First-principles data

L12 MgAg<sub>3</sub> in No. 221 by EAM (force field) -> shear modulus (Hill average) 21.09 GPa, Young's modulus (Hill average) 58.41 GPa, elastic constant C11 96.65 GPa, elastic constant C12 78.29 GPa, elastic constant C44 36.43 GPa
wurtzite GaAs in P63mc by PET-MAD-S 1.6 (machine-learned potential) -> shear modulus (Hill average) 40.30 GPa, Young's modulus (Hill average) 99.80 GPa, energy relative to the zinc blende structure 11.54 meV/atom, Poisson's ratio (Hill average) 0.238, Vickers hardness (empirical estimate) 6.085 GPa, longitudinal speed of sound in a polycrystal 4.723 km/s; vs experiment: GaAs (F-43m): shear modulus 48.7 GPa, Young's modulus 117 GPa, Knoop hardness 7.35 GPa (50 g load), longitudinal speed of sound 5.09 km/s (298 K); GaAs (sphalerite, F-43m): Poisson's ratio 0.29
HfMoO<sub>5</sub> in No. 8, ordered Cm structure with 71% unlike-atom pairs by PET-MAD-S 1.6 (machine-learned potential) -> shear modulus (Hill average) 38.80 GPa, Young's modulus (Hill average) 104.2 GPa, highest zone-centre vibration of the computed cell 965.5 cm⁻¹, energy relative to the Pm order -57.57 meV/atom
AgCuAl in No. 12 by PET-OMAD-S (machine-learned potential) -> shear modulus (Hill average) 41.62 GPa, Young's modulus (Hill average) 111.6 GPa, Poisson's ratio (Hill average) 0.341, longitudinal speed of sound in a polycrystal 4.745 km/s, transverse speed of sound in a polycrystal 2.331 km/s, elastic Debye temperature 320.8 K